- CsRbCdZnF6 in F-43m, No. 216: r²SCAN calculated band gap 4.22 eV
- Rb4SSe in P4/mmm, No. 123, on the lattice of K4SSe: GW (G0W0@PBEsol) calculated smallest direct gap 3.556 eV
- LaCuAl in P-62m: GGA-PBEsol density of states within about 0.2 eV of the Fermi level 0.574 states/eV per atom, shear modulus (Hill average) 33.08 GPa, Young's modulus (Hill average) 86.26 GPa, elastic constant C11 100.0 GPa, elastic constant C12 42.20 GPa, elastic constant C13 68.57 GPa
- Y2Au2Sn in Immm, No. 71, on the lattice of Y2Pt2Sn: HSE density of states within about 0.2 eV of the Fermi level 0.577 states/eV per atom